formula & symmetry & system & functional & remark & result \\
\hline
tetragonal NiAu$_4$Ag & P4/mmm, no. 123 & +3% shear, axes [100] and [001] & EAM (force field) & - & energy relative to the unstrained cell 2.276 meV/atom; shear stress 1.522 GPa \\
CdI2-type SiS$_2$ & - & uniaxial [11$\bar{2}$0] strain of -0.5% & r²SCAN+D3(BJ) & - & energy relative to the unstrained cell 0.297 meV/atom; uniaxial stress, positive in tension -1.056 GPa \\
monoclinic NaGaAs & C2/m, no. 12 & +3.38% shear, axes [001] and [010] & PET-MAD-S 1.6 (machine-learned potential) & - & energy relative to the unstrained cell 1.137 meV/atom; shear stress 0.479 GPa \\
monoclinic WP$_2$ & - & +1.5% equibiaxial strain in (100) & PET-OMat-S (machine-learned potential) & - & energy relative to the unstrained cell 6.950 meV/atom; mean in-plane stress, positive in tension 4.887 GPa \\
HfSiO4 & I41/amd & +2% biaxial strain in the (100) plane & PET-MAD-S 1.6 (machine-learned potential) & - & energy relative to the unstrained cell 14.21 meV/atom; mean in-plane stress, positive in tension 10.19 GPa \\
orthorhombic Li$_2$GeSe$_3$ & Imm2, no. 44 & +2% equibiaxial strain in (001) & r2SCAN meta-GGA & - & energy relative to the unstrained cell 2.742 meV/atom; mean in-plane stress, positive in tension 0.910 GPa \\
Cu2CaGeTe4 & I-42m & -0.8% biaxial strain in the (100) plane & GAM & - & energy relative to the unstrained cell 0.564 meV/atom; mean in-plane stress, positive in tension -0.277 GPa \\
rhombohedral Ba$_2$LaTaO$_6$ & R$\bar{3}$, no. 148 & uniaxial [1$\bar{1}$00] strain of +2.4% & DFT (PBEsol) & doubtful: a reported test of magnetic order or of stability may not show what is said of it & energy relative to the unstrained cell 1.828 meV/atom \\
monoclinic ZrSSe & P2$_1$/m, no. 11 & +1.5% equibiaxial strain in (100) & DFT-LDA & - & energy relative to the unstrained cell 4.434 meV/atom; mean in-plane stress, positive in tension 2.122 GPa \\
orthorhombic ordered Mg$_{0.25}$Zn$_{0.75}$O & Cmmm, no. 65 & uniaxial [100] strain of -2.4% & r2SCAN meta-GGA & - & energy relative to the unstrained cell 4.069 meV/atom; uniaxial stress, positive in tension -5.757 GPa \\
trirutile MgTa$_2$O$_6$ & - & uniaxial [110] strain of +0.8% & MACE-MPA-0+D3(BJ) (machine-learned potential) & - & energy relative to the unstrained cell 0.796 meV/atom; uniaxial stress, positive in tension 2.734 GPa \\
rhombohedral SrThCl$_6$ & R$\bar{3}$, no. 148 & +2.25% shear, axes [11$\bar{2}$0] and [0001] & r2SCAN meta-GGA & - & energy relative to the unstrained cell 0.571 meV/atom; shear stress 0.248 GPa \\
HfZrS3Te & Cm & -1.5% biaxial strain in the (100) plane & vdW-DF2 & - & energy relative to the unstrained cell 5.029 meV/atom; mean in-plane stress, positive in tension -1.846 GPa \\
tetragonal Ga$_2$BAs$_3$ & I$\bar{4}$m2, no. 119 & +3% equibiaxial strain in (001) & MS-PBEl & - & energy relative to the unstrained cell 16.44 meV/atom; mean in-plane stress, positive in tension 4.157 GPa \\
orthorhombic GaAl$_2$N$_3$ & Immm, no. 71 & uniaxial [010] strain of -2.4% & r2SCAN meta-GGA & - & energy relative to the unstrained cell 5.544 meV/atom; uniaxial stress, positive in tension -8.726 GPa \\
3C-SiC & F$\bar{4}$3m, no. 216 & +1% biaxial strain in (111), no Poisson relaxation & GFN1-xTB (tight binding) & - & energy relative to the unstrained cell 3.629 meV/atom; mean in-plane stress, positive in tension 5.046 GPa \\
AgGaSe2 & P-4m2 & +0.8% uniaxial strain along [110] & PET-OMat-S (machine-learned potential) & - & energy relative to the unstrained cell 0.145 meV/atom; uniaxial stress, positive in tension 0.227 GPa \\
Cs2GeP2 & Ibam & -3.6% biaxial strain in the (100) plane & DFT (PBEsol) & - & energy relative to the unstrained cell 15.44 meV/atom; mean in-plane stress, positive in tension -2.123 GPa \\
cubic MoNiAl$_2$ & Fm$\bar{3}$m, no. 225 & +2% equibiaxial strain in (001) & DFT (PBEsol) & doubtful & energy relative to the unstrained cell 7.064 meV/atom \\
cubic Ba$_2$GaNbO$_6$ & Fm$\bar{3}$m, no. 225 & -1.5% equibiaxial strain in (111) & CHGNet 0.3.0 (machine-learned potential) & - & energy relative to the unstrained cell 5.222 meV/atom; mean in-plane stress, positive in tension -4.185 GPa \\
rhombohedral Ga$_3$AlAs$_2$Sb$_2$ & R3m, no. 160 & uniaxial [1$\bar{1}$00] strain of -1% & MACE-MPA-0 (machine-learned potential) & - & energy relative to the unstrained cell 0.567 meV/atom; uniaxial stress, positive in tension -0.677 GPa \\
AlN & R3m & +0.8% uniaxial strain along [0001] & PBEsol+D3(BJ) & - & energy relative to the unstrained cell 0.815 meV/atom; uniaxial stress, positive in tension 3.138 GPa \\
tetragonal B$_2$PAs & I$\bar{4}$2d, no. 122 & +1.6% biaxial strain in (100), no Poisson relaxation & GFN1-xTB (tight binding) & - & energy relative to the unstrained cell 7.363 meV/atom; mean in-plane stress, positive in tension 5.693 GPa \\
rutile SnO$_2$ & - & [001] axis strained by +3.6%, remaining dimensions unchanged & PET-OMAD-S (machine-learned potential) & - & energy relative to the unstrained cell 17.64 meV/atom; uniaxial stress, positive in tension 12.45 GPa \\